1. cubic Pd₇Ge (Fm3̄m, No. 225): RPBE (remark: on (111)) double layer's capacitance in RPBE 15.3 μF/cm², potential of zero charge in RPBE 0.21 V
2. rhombohedral InSb₂Se₄ (R3̄m, No. 166): RPBE (remark: on (0001)) double layer's capacitance in RPBE 13.1 μF/cm², potential of zero charge in RPBE -0.14 V
3. monoclinic InZn₂Sb₅ (Cm, No. 8): RPBE (remark: on (11−1)) double layer's capacitance in RPBE 16.2 μF/cm², potential of zero charge in RPBE -0.65 V
4. hexagonal TlPt (P6₃/mmc, No. 194): RPBE (remark: on (10−10)) double layer's capacitance in RPBE 16.2 μF/cm², potential of zero charge in RPBE -0.59 V
5. full-Heusler MnCo₂Ge: RPBE (remark: on (110)) double layer's capacitance in RPBE 18.3 μF/cm², potential of zero charge in RPBE -0.34 V
6. tetragonal In₂CdCo (P4₂/mnm, No. 136): RPBE (remark: on (111)) double layer's capacitance in RPBE 19.7 μF/cm², potential of zero charge in RPBE -0.82 V
7. InTe-II: RPBE (remark: on (100)) double layer's capacitance in RPBE 16.8 μF/cm², potential of zero charge in RPBE -0.35 V
8. Pd2AuHg (Fm-3m): RPBE (remark: on (110)) double layer's capacitance in RPBE 14.2 μF/cm², potential of zero charge in RPBE -0.01 V
9. Pd3Tl2S2 (R-3m): RPBE (remark: on (0001)) double layer's capacitance in RPBE 14.0 μF/cm², potential of zero charge in RPBE -0.43 V